When an oxygen interstitial in 4H-CSi (polytype 4H, charge state 0, defect conc. 1E20/cm³, directional avg.) is calculated with r2SCAN + T-matrix and Boltzmann transport (remark: this method missed its lab check; rough, as an atom is too loosely held to be harmonic; its structure depends on the supercell's size), the drop in κ_lat at T = 300 K is 37 % and the excess thermal resistivity at 300 K is 1.4 m K/kW.